DFT results

Formula & Space group & Case & Functional & Result & experimental value \\
\hline
Co2PtNiAs2 & P-62m & - & DFT-PBE & a-axis length 6.508 Å; unit-cell edge length c 6.531 Å; crystallographic density D$_{x}$ 10.85 g/cc; average distance from each atom to its closest neighbor 2.380 Å & - \\
orthorhombic TiV$_{2}$NbO$_{8}$ & Pmmm & -1.6% uniaxial strain parallel to [100] & DFT-PBE & a-axis length 2.909 Å; b 6.605 Å; unit-cell edge length c 6.673 Å; crystallographic density D$_{x}$ 4.800 g/cc; average distance from each atom to its closest neighbor 1.963 Å; shortest O nearest-neighbour distance 1.951 Å & - \\
trigonal ordered Sn$_{0.5}$Ge$_{0.5}$ & P3m1 & - & DFT-PBE & a-axis length 4.382 Å; unit-cell edge length c 14.48 Å; crystallographic density D$_{x}$ 5.278 g/cc; average distance from each atom to its closest neighbor 2.641 Å & - \\
orthorhombic Sb$_{2}$CO$_{5}$ & Imm2 & P = 1.5 GPa & PBE+D3(BJ) & a-axis length 3.414 Å; b 4.495 Å; unit-cell edge length c 13.35 Å; crystallographic density D$_{x}$ 5.438 g/cc; average distance from each atom to its closest neighbor 1.724 Å; shortest C nearest-neighbour distance 1.282 Å & - \\
monoclinic In$_{2}$PtBi$_{2}$ & C2/c & - & DFT-PBE & a-axis length 12.06 Å; b 6.565 Å; unit-cell edge length c 6.673 Å; crystallographic density D$_{x}$ 10.60 g/cc; average distance from each atom to its closest neighbor 2.865 Å; angle between the a and c axes of the conventional cell 90.85 degrees & - \\
WMo₂ReS₈ & Pmm2 & uniaxial strain ∥ [010]: +2.4% & rev-vdW-DF2 & a-axis length 3.150 Å; b 12.63 Å; unit-cell edge length c 5.486 Å; crystallographic density D$_{x}$ 6.229 g/cc; average distance from each atom to its closest neighbor 2.404 Å; shortest W nearest-neighbour distance 2.411 Å & - \\
orthorhombic TiVSi$_{4}$ & F222 & under biaxial strain of +2% in the (100) plane & DFT-r2SCAN & a-axis length 4.636 Å; b 8.253 Å; unit-cell edge length c 8.574 Å; crystallographic density D$_{x}$ 4.275 g/cc; average distance from each atom to its closest neighbor 2.518 Å; shortest Si nearest-neighbour distance 2.502 Å & - \\
orthorhombic ordered Cd$_{0.25}$Zn$_{0.75}$S$_{0.5}$Te$_{0.5}$ & Cmm2 & Cmm2-ordered & DFT-PBEsol & a-axis length 8.218 Å; b 8.307 Å; unit-cell edge length c 5.799 Å; crystallographic density D$_{x}$ 5.267 g/cc; average distance from each atom to its closest neighbor 2.453 Å & - \\
ScInN2 & C2/m & +1.5% biaxial strain in the (001) plane & DFT (LDA) & a-axis length 14.20 Å; b 3.272 Å; unit-cell edge length c 6.299 Å; crystallographic density D$_{x}$ 6.585 g/cc; average distance from each atom to its closest neighbor 2.243 Å; shortest N nearest-neighbour distance 2.205 Å & - \\
orthorhombic VNb$_{2}$TaO$_{8}$ & Cmm2 & - & DFT-r2SCAN & a-axis length 6.700 Å; b 6.763 Å; unit-cell edge length c 6.128 Å; crystallographic density D$_{x}$ 6.528 g/cc; average distance from each atom to its closest neighbor 1.997 Å & - \\
rhombohedral dimolybdenum nitride & R-3m & under biaxial strain of -2.25% in the (0001) plane & DFT-PBE & a-axis length 2.835 Å; unit-cell edge length c 15.24 Å; crystallographic density D$_{x}$ 9.670 g/cc; average distance from each atom to its closest neighbor 2.140 Å; shortest N nearest-neighbour distance 2.140 Å; longest N–neighbour distance in the first coordination sphere 2.140 Å & unstrained Mo2N (fcc, Fm-3m): density = 9.46 g/cm³ \\
trigonal AgPdVF$_{6}$ & P31c & - & PBE+U & a-axis length 5.678 Å; unit-cell edge length c 9.082 Å & - \\